- tetragonal Hf₂CN [I4₁/amd], O_N, 1/8 substitution: DFT (PBEsol) density of states N(E) averaged over approximately EF ± 0.4 eV 0.224 states/eV per atom
- Ca2Pt7CuP3 [I-4m2], neutral Pt vacancy (site 2 of 4), 26-atom cell, from the pure elements: HSE06 hybrid DFT (remark: doubtful: it includes the strain energy of another functional's geometry) energy of formation 1.99 eV